Computed values

- Ca₆Ir₇Al₁₆ [Fm3̄m, No. 225]: r²SCAN wavelength at the reflectance minimum 460 nm, minimum reflectance of the dip 28 %